Computed values

| Formula | Symmetry | System | Method | Remark | Result | measured |
|---|---|---|---|---|---|---|
| Si-terminated IrSi(011) slab with Br substituted at one Si site 4.5 Å below the surface | - | indices refer to a cell with b < a < c | BEEF-vdW on rescaled rev-vdW-DF2 geometries | the same calculation in rev-vdW-DF2 missed its lab check on pure metals; a whole plane shifted sideways, so it may depend on the slab's size | energy to replace one silicon atom with bromine, referred to gaseous HBr less half a molecule of H2 and to solid silicon 4.12 eV | - |
| H2O + Si(OH)(CH2SiH3)3 reaction yielding SiH3(CH3) + Si(OH)2(CH2SiH3)2 in water | - | 1 molar in pure water, molecules treated as undissociated, explicit solvent omitted | LC-ωPBE-D3(BJ)/SMD//B3LYP-D4 | checked against only a few measurements | ΔG_rxn at 25 °C -88.0 kJ mol⁻¹ | - |
| organosilicate glass (SiCOH) with CH3/Si = 2/3 (Si27C18O45H54 model) | - | one HCl molecule, at the bottleneck of one simulation cell, centered 2.34 Å from the nearest atom of the unperturbed glass, shortest guest–host contact H···H 1.97 Å | rev-vdW-DF2 on r2SCAN+rVV10 geometries | not checked against measurements; the glass is a bond-switching model; one of the path's saddles is unconfirmed, so the barrier may be too low; a lower path may be missing; the top is approximate, as no saddle converged | E_a for permeation (highest transition state on the easiest route through the glass vs. the free gas) -0.02 eV; E_a for diffusion (highest transition state on the easiest route through the glass vs. the most stable site) 0.38 eV | - |
| step from cyclo[C(CHCH)CHCHCHCH]* and O* (initial state) to cyclo[C(CHC)CHCHCHCH]* and OH* (final state) on the Ru(10-11) facet | - | - | non-spin-polarized r2SCAN+rVV10//rev-vdW-DF2 in VASP | the same calculation in rev-vdW-DF2 missed its lab check; these minima needn't be the lowest | intrinsic forward barrier from the minimum immediately before the transition state 0.548 eV; activation energy for the back reaction from the local minimum just after the saddle point 0.714 eV | - |
| reaction step from MoO2F2* and AlH2* to AlH2F* and MoO2F* on the Mo(110) facet | - | - | RPBE//rev-vdW-DF2 | this method puts whole depositions too far uphill | ΔE of reaction with adsorbates at infinite separation -1.13 eV | - |
| transition state in the aqueous cleavage of the Sn-O bond of Sn(OH)3-OSn(OH)3 (a cluster model of SnO2) by OH⁻ | - | 3 further explicit waters, etchant at 1 mol/L, hydrolysis; at this point: Sn-O breaks | B3LYP-D4/C-PCM | - | Sn(central)–O(leaving) bond length 3.057 Å; magnitude of the imaginary frequency ν‡ 83 cm^-1 | - |
| amorphous In-Ga-Zn-O (In:Ga:Zn = 2:3:1) | - | O atom (bonded to 2 In and 2 Ga; 4.00 Å from the defect) at interstitial H (charge -1; as a hydroxyl; nearest metals Ga at 2.3 Å, Ga at 2.4 Å, Ga at 2.5 Å, In at 2.5 Å and In at 2.8 Å) | LAK on r2SCAN geometries | such values missed their lab check; a learned potential made the glass; it may ionize in a larger cell; metals trap two of the electrons, and in HSE06 such forms are almost never as stable as charge +1 | ¹⁷O QCC (C_Q) -2.15 MHz | - |
| an O vacancy in amorphous InGaZnO4 (cooled at 3 K/ps) | - | 168-atom sample no. 2 | r2SCAN + transition-state theory | a learned potential made the glass; not checked against measurements; corrected for the glass's own relaxation | diffusion activation energy of the defect (charge state +2, 100–400 °C) 1.31 eV; log10 of the frequency factor D_0 for diffusion in cm²/s, charge +2, 100–400 °C -0.2 | - |
| hydroxylated monoclinic HfO2(-111), with 2.3 terminal OH and 2.3 bridging OH per nm² | - | reaction O-Hf(C5H5)(NMe2)2* + H2O → O-Hf(C5H5)(NMe2)(OH)* + HNMe2 (co-reactant's ligand exchange; following O-H* + HfCp(NMe2)3 → O-Hf(C5H5)(NMe2)2* + HNMe2; the grafted Hf is bonded to two O of the surface), 1.31 nm² cell | rev-vdW-DF2//r2SCAN+rVV10 | r2SCAN+rVV10 missed its lab check on barriers; a higher saddle may lie on the way; the barrier may be largely the molecule's release from another site | activation energy from the adsorbed state 1.99 eV; transition-state energy relative to the separated reactants 0.81 eV; activation energy of the reverse reaction starting from the adsorbed products 0.84 eV | - |
| decomposition of adsorbed SiBrN(CH3)2 to adsorbed SiN(CH3)2 and adsorbed Br on silicon-terminated TiSi(210) (indexed with b < c < a) | - | - | optB88-vdW//rev-vdW-DF2 | not checked against measurements | ΔE of reaction with adsorbates at infinite separation -0.09 eV | - |
| thermal ALD of Co on Co(0001) from CoCl2, then O2, then NH3 | - | doses: 10 Pa for 2 s then 100 Pa for 10 s then 100 Pa for 10 s, with 5 s purges | a mean-field microkinetic model on r2SCAN+rVV10//rev-vdW-DF2 (worse than guessing on published processes) | this model missed its lab check; growth may be false or begin too cold, as the functionals may put it too far downhill | lower limit of the ALD temperature window (scanned from 50 to 400 °C) 250 °C; maximum deposition temperature within the ALD window, scanned from 50 to 400 °C 400 °C | - |
| intermediate in the aqueous cleavage of the Si-Cl bond of SiCl3-Cl by acid hydrolysis with H3O⁺ | - | 3 further explicit waters, etchant at 1 mol/L, associative path; at this point: adduct | B3LYP-D4/C-PCM | - | Si(central)–Cl(leaving) bond length 2.100 Å; internuclear separation R(Si–O) of the new bond 1.878 Å; angle of the new bond relative to the bond to the leaving group 89 ° | - |
| [Ti(C6H5O)(OH)3(H2O)]⁰(aq) | - | distorted trigonal bipyramidal, singlet, ligand bound by 1 phenolic O; ligand, in any protonation state: phenolate | ωB97M-V/SMD//B3LYP-D4 with no outer waters | - | Wiberg bond order from Ti to the ligand's phenolic O 0.82; lowest Wiberg index between titanium and a hydroxo ligand 0.89; largest Ti–O(hydroxo) Wiberg bond index 0.98; Wiberg bond index (WBI) of the Ti–water bond 0.21 | - |
| gas-phase reaction B(NMe2)(OH)2 → B(NMe2)(OH) + OH | - | - | CCSD(T)//PBE0-D3(BJ) | not checked against measurements | enthalpy of bond dissociation at 298 K 595.5 kJ mol⁻¹ | - |
| D022 NbPd3 | I4/mmm | - | RPBE | - | a-axis length 3.958 Å; unit-cell edge length c 8.135 Å | a = 3.895, c = 7.913 Å (D022) |
| gallium(III) nitride (GaN) | - | Gd incorporated on the Ga sublattice, neutral charge state | DFT-HSE06 | from a small supercell, whose images affect the defect strongly | Gd–N distance to the 3 nearest N neighbors 2.17 Å; k_stretch(Gd–N) for the 3 nearest N atoms 11.9 eV/Å²; Gd–N distance (4th nearest N atom) 2.21 Å; k_stretch(Gd–N) for the 4th nearest N 10.1 eV/Å² | - |